Calculated properties

| Crystal | Space group | System | Theory | Remark | Result |
|---|---|---|---|---|---|
| α-Bi2Te3 | - | K_{Bi} center | DD-RSH-CAM | - | distance between K and its nearest neighbor Te in the -2 charge state 3.33 angstrom; off-centre displacement of the K atom at charge -2 0.03 angstrom |
| Pt(111) (clean surface) | - | O atom (in CO; bonded to C; one of 2 alike) of the adsorbed product of the step Co(C5H5)(CO)* → Co(C5H5)* + CO* (earlier: CoCp(CO)2 dissociates at its bond to CO), surface coverage 0.94 nm⁻² | PBEsol ΔSCF on r2SCAN+rVV10 geometries | not checked against measurements; the program warned about the relaxation's electronic state; the product may have lower forms | ΔEB(O 1s) + Φ(adsorbate-free surface), relative to gaseous (C5H5)Co(CO)2, O bonded to C -2.74 eV |
| amorphous 1:4:1 indium-gallium-zinc oxide | - | 12 Zn atoms, quenched, defect-free, sample ID 3 | LAK on r2SCAN geometries | such values missed their lab check; a learned potential made the glass | average magnitude of the ⁶⁷Zn quadrupole coupling constant C_Q over all Zn atoms 23.3 MHz; mean abs(C_Q) of ⁶⁷Zn (9 sites, Zn–O CN = 4) 24.1 MHz; mean abs(C_Q) of ⁶⁷Zn (3 sites, Zn–O CN = 5) 21.0 MHz |
| initially bare amorphous HfO2 surface modified by 0.8 added HCl per nm² | - | recoil ejection of HfCl from the surface, centre-of-mass kick of 25.37 eV on HfCl along the outward normal, anchored by 5 Hf-O bonds, Hf 2.21 Å under the highest atom, 1.19 nm² cell, 0 K, one trajectory, fragment defined as the kicked atoms plus attached ligands, excluding any that came off | r2SCAN molecular dynamics | may be off, as the trajectory didn't conserve energy well; a learned potential made the glass | maximum decelerating force on the outgoing fragment 7.70 eV/Å; rise of the departing fragment at the greatest force 1.58 angstrom |
| free-standing (010) slab of polar orthorhombic (Pca21) ZrO2 with 6 cation layers | - | polar axis along c, 1 O per surface replaced by 2 F each, per 27 Å² cell | r2SCAN on r2SCAN+rVV10 geometries | not checked against measurements; the bare film is only metastable | surface reaction energy for HF on the bare film, per O swapped for 2 F with H2O eliminated (negative if downhill) -2.604 eV |
| TiAl | No. 123 | Ar bound to the Ti vacancy, Ar adjacent to 4 Ti and 8 Al | RPBE on rescaled r2SCAN geometries | not checked against measurements; run without spin, though r2SCAN would give the crystal moments | binding energy of interstitial argon to the vacancy excluding ZPE (positive for attraction) 4.14 eV; Ar–vacancy binding energy (relative to interstitial Ar, positive for attraction, with r2SCAN ZPE correction) 4.17 eV |
| wurtzite Al0.67Sc0.33N with Hf on 8.33% of the cation sites and C on 8.33% of the anion sites | - | stress-free, one quasi-random Al28Sc16Hf4C4N44 cell, uniform polarization reversal through the layered hexagonal structure | GGA-PBEsol | the same calculation in r2SCAN+rVV10 missed its lab check; real films switch at far lower fields | intrinsic coercive field from the maximum slope of the switching path, forward 6.5 MV/cm; intrinsic coercive field from the maximum slope of the switching path, backward 4.8 MV/cm |
| germanium-doped In2O3 (Ia-3) containing 4.8×10²⁰ cm⁻³ of substitutional Ge_In (1.56% of that sublattice) | - | periodically repeated neutral dopants, site with 6 O neighbors and point symmetry -3, r2SCAN lattice constants of the pristine host, no SOC | r²SCAN | the same calculation in HSE06 missed its lab check; another form is close in energy, and other methods may prefer it | calculated energy gap change due to doping, between the band edges of host character -0.053 eV |